Rh(Mg) in periclase (MgO) (in its lowest form at each charge) was studied in DD-r2SCAN (remark: the supercell may bias an open shell's anisotropy; not checked against measurements), where its dΔE_f/dε for (001) in-plane biaxial strain (positive in tension), q = -1, εF = 0 at the VBM equals -146 meV/% and its rate of change of formation energy with axial tensile strain, stress applied along [110] only, charge -1, electron chemical potential at the valence band maximum equals -69 meV/%.
Within HSE06, N on O's site next to Zr on Al's site in α-Al2O3 (R-3c) (in its lowest form at each charge) (remark: the supercell may bias an open shell's anisotropy; not checked against measurements) is found to have a dΔE_f/dε for (001) in-plane biaxial strain (positive in tension), q = -1, εF = 0 at the VBM of -517 meV/%, a strain sensitivity of the defect formation energy under [100] uniaxial tensile stress, signed minimum over orientations (q = -1, Fermi level at VBM) of -195 meV/% and a strain coefficient of the formation energy (tension positive) for uniaxial loading along [100] with free lateral relaxation, most positive over orientations, charge -1, Fermi level at EV of -156 meV/%.